hexagonal ordered Si0.5Ge0.5 (space group P-6m2, No. 187) / DFT-LDA / shear modulus (Hill average): 57.63 GPa / Young's modulus (Hill average): 141.1 GPa / elastic constant C11: 169.7 GPa / elastic constant C12: 54.34 GPa / elastic constant C13: 30.03 GPa / elastic constant C33: 200.3 GPa
antiperovskite Mn3GaC / PET-OMat-S (machine-learned potential) / shear modulus (Hill average): 82.17 GPa / Young's modulus (Hill average): 209.6 GPa / elastic constant C11: 318.9 GPa / elastic constant C12: 73.67 GPa / elastic constant C44: 62.53 GPa / Poisson's ratio (Hill average): 0.275
cubic O6 Sn1 Sr2 Ti1 (space group Fm-3m, No. 225) / MACE-MPA-0 (machine-learned potential) / shear modulus (Hill average): 92.33 GPa / Young's modulus (Hill average): 230.7 GPa / elastic constant C11: 285.9 GPa / elastic constant C12: 87.18 GPa / elastic constant C44: 87.91 GPa / Poisson's ratio (Hill average): 0.249
tetragonal Bi1 P1 S4 (space group I-4, No. 82) / DFT (PBEsol) / shear modulus (Hill average): 13.24 GPa / Young's modulus (Hill average): 35.74 GPa / elastic constant C11: 69.77 GPa / elastic constant C12: 42.17 GPa / elastic constant C13: 32.30 GPa
2H-WTe2 / rVV10 / shear modulus (Hill average): 28.91 GPa / Young's modulus (Hill average): 70.17 GPa / energy relative to the Pmn21 structure: 33.02 meV/atom / Poisson's ratio (Hill average): 0.214 [experiment: WTe2 (Pmn21): Young's modulus = 149.1 GPa (monolayer)]
cubic Cu4 Nb1 Ti1 (space group F-43m, No. 216) / MACE-MPA-0 (machine-learned potential) / shear modulus (Hill average): 56.56 GPa / Young's modulus (Hill average): 150.2 GPa / elastic constant C11: 218.2 GPa / elastic constant C12: 109.1 GPa / elastic constant C44: 57.93 GPa / Poisson's ratio (Hill average): 0.328
trigonal In2 N3 Y1 (space group P-3m1, No. 164) / DFT (r2SCAN) / shear modulus (Hill average): 96.71 GPa / Young's modulus (Hill average): 245.4 GPa / elastic constant C11: 334.6 GPa / elastic constant C12: 110.9 GPa / elastic constant C13: 92.42 GPa
tetragonal ordered AlP0.5As0.5 (space group P-4m2, No. 115), in the unit cell of Ga2PAs / MACE-MPA-0 (machine-learned potential) / shear modulus (Hill average): 41.16 GPa / Young's modulus (Hill average): 106.7 GPa / elastic constant C11: 151.5 GPa / elastic constant C12: 40.81 GPa / elastic constant C13: 69.44 GPa / elastic constant C33: 125.3 GPa
trigonal Be1 Cl2 (space group P-3m1, No. 164) / r²SCAN+D3(BJ) / shear modulus (Hill average): 14.28 GPa / Young's modulus (Hill average): 37.77 GPa / energy relative to the Ibam structure: 255.2 meV/atom / Poisson's ratio (Hill average): 0.323
tetragonal Cl12 Cs4 Sn1 Ti1 (space group P4/mmm, No. 123) / PET-MAD-S 1.6 (machine-learned potential) / shear modulus (Hill average): 6.05 GPa / Young's modulus (Hill average): 15.40 GPa / elastic constant C11: 21.00 GPa / elastic constant C12: 4.47 GPa / elastic constant C13: 8.68 GPa / elastic constant C33: 15.95 GPa
tetragonal Ba2 O6 Sc1 Ta1 (space group P4/mmm, No. 123), ordering with P4/mmm symmetry, 67% of pairs unlike / SevenNet-0 (machine-learned potential) / shear modulus (Hill average): 85.82 GPa / Young's modulus (Hill average): 214.1 GPa / highest zone-centre vibration of the computed cell: 773.9 cm⁻¹ / energy relative to the Pmm2 order: -33.59 meV/atom / Poisson's ratio (Hill average): 0.248 / longitudinal speed of sound in a polycrystal: 6.104 km/s
rhombohedral ordered HgSe0.4Te0.6 (space group R3m, No. 160) / PET-MAD-S 1.6 (machine-learned potential) / shear modulus (Hill average): 10.19 GPa / Young's modulus (Hill average): 28.21 GPa / elastic constant C11: 60.62 GPa / elastic constant C12: 32.61 GPa / elastic constant C13: 28.18 GPa / elastic constant C33: 67.57 GPa
CoPt2Ni9 (space group P4/mmm) / EAM (force field) / shear modulus (Hill average): 73.04 GPa / Young's modulus (Hill average): 195.3 GPa / elastic constant C11: 255.9 GPa / elastic constant C12: 173.2 GPa / elastic constant C13: 172.6 GPa / elastic constant C33: 248.0 GPa
HLuO2 (space group Pmn21) / r²SCAN+D4+SOC / shear modulus (Hill average): 67.72 GPa / Young's modulus (Hill average): 171.3 GPa / Poisson's ratio (Hill average): 0.265 / longitudinal speed of sound in a polycrystal: 5.138 km/s / transverse speed of sound in a polycrystal: 2.907 km/s
SrPt3O6 (space group Cmmm) / MACE-MPA-0 (machine-learned potential) / shear modulus (Hill average): 59.37 GPa / Young's modulus (Hill average): 159.1 GPa
cubic K1 O6 Te2 (space group Fd-3m, No. 227) / MACE-MPA-0 (machine-learned potential) / shear modulus (Hill average): 48.58 GPa / Young's modulus (Hill average): 125.0 GPa / elastic constant C11: 159.6 GPa / elastic constant C12: 66.13 GPa / elastic constant C44: 49.84 GPa / Poisson's ratio (Hill average): 0.286